First-principles data

With r²SCAN, we obtain for NaMg2CdIn2 (No. 123) a resistivity at 300 K of a square wire 8 nm wide in r2SCAN of 12.9 μΩ cm.

With r²SCAN, we obtain for LiPd5Se (No. 123) a resistivity at 300 K of a square wire 8 nm wide in r2SCAN of 23.5 μΩ cm.

With r²SCAN, we obtain for YCu2Si2 (No. 139) a resistivity at 300 K of a square wire 8 nm wide in r2SCAN of 26.2 μΩ cm.

Calculations on Os2Au3Al3 (No. 123) with r²SCAN yield a resistivity at 300 K of a square wire 8 nm wide in r2SCAN of 17.9 μΩ cm.

Calculations on PdHg4 (No. 229) with r²SCAN yield a resistivity at 300 K of a square wire 8 nm wide in r2SCAN of 46.5 μΩ cm.

With r²SCAN, we obtain for ScNiAl4 (No. 63) a resistivity at 300 K of a square wire 8 nm wide in r2SCAN of 21.9 μΩ cm.

With r²SCAN, we obtain for Th3Si5H (No. 189) a resistivity at 300 K of a square wire 8 nm wide in r2SCAN of 84.4 μΩ cm.

With r²SCAN, we obtain for HfWTc2 (No. 225) a resistivity at 300 K of a square wire 8 nm wide in r2SCAN of 34.7 μΩ cm.

With r²SCAN, we obtain for LaBeSiH (No. 129) a resistivity at 300 K of a square wire 8 nm wide in r2SCAN of 107.1 μΩ cm.

Calculations on Hf4InC2S (No. 187) with r²SCAN yield a resistivity at 300 K of a square wire 8 nm wide in r2SCAN of 27.7 μΩ cm.

With r²SCAN, we obtain for L12 LaPd3 (Pm-3m) a resistivity at 300 K of a square wire 8 nm wide in r2SCAN of 17.8 μΩ cm.

Calculations on NaNbMoB6 (No. 160) with r²SCAN yield a resistivity at 300 K of a square wire 8 nm wide in r2SCAN of 51.3 μΩ cm.